cubic Mo₃Fe₂GaN (Fd3̄m) by r2SCAN → volumetric mass density 9.17 g/cm3, decomposition energy (negative if stable) -16 meV atom⁻¹, E_coh 5.11 eV atom⁻¹, DOS at E_F 0.17 per eV per atom
rhombohedral NaBiFeNbO₆ (R3) by HSE06, on the structure from r2SCAN+U, of the electrons alone, at long wavelengths → optical refractive index 2.261, n_max − n_min 0.068
rhombohedral Zn₂Sc₃SbS₈ (R3̄m) by HSE06 → calculated direct gap E_g^dir 1.80 eV, volumetric mass density 3.57 g/cm3, decomposition energy (negative if stable) 38 meV atom⁻¹
Ca3Pd (Pnma), (011) surface by r2SCAN → workfunction 2.57 eV
orthorhombic Rb₁₀Cu₂Cd₃Sn₃Sb₂ (Cmcm) by r2SCAN → B_0 15 GPa
orthorhombic Ca₃Co₂O₇ (Cmc2₁) by HSE06 → calculated bandgap energy 1.69 eV
GaAl3Te6 (Pm) by r2SCAN → volumetric mass density 4.66 g/cm3, decomposition energy (negative if stable) 16 meV atom⁻¹, E_coh 3.23 eV atom⁻¹
monoclinic Y₂Sc₃O₇ (C2/m) by r2SCAN → net magnetic moment μ 0.00 μ_B/atom
Hf2CoRhSb2 (I-42d), (102) surface, no spin by r2SCAN → ionization energy 4.12 eV
tetragonal Sn₃Ge (P4̄m2) by r2SCAN → B_0 48 GPa
tetragonal CsMnP (P4/nmm) by r2SCAN+rVV10 → volumetric mass density 4.60 g/cm3, decomposition energy (negative if stable) -117 meV atom⁻¹, E_coh 3.28 eV atom⁻¹
hexagonal barium nickelate (BaNiO₃) (P6₃cm) by r2SCAN → E_form -1.96 eV atom⁻¹
rhombohedral Bi₂SeS₂ (R3̄m) by r2SCAN → net magnetic moment μ 0.00 μ_B/atom
monoclinic Te₂Se (P2₁/c) by r2SCAN → volumetric mass density 5.31 g/cm3, decomposition energy (negative if stable) 19 meV atom⁻¹, E_coh 2.35 eV atom⁻¹
monoclinic RbFe₃Te₃ (P2₁/m), double counting: fixed, bands: r2scan, kelvin: 600 by r2SCAN+DMFT at 600 K with a fixed double counting, paramagnetic, with an assumed rate for phonons → DMFT resistivity at 600 K 514 μΩ cm, S(600 K) from paramagnetic DMFT -6 μV/K
tetragonal Li₂CoGa (I4̄m2) by r2SCAN → calculated bandgap energy 0.00 eV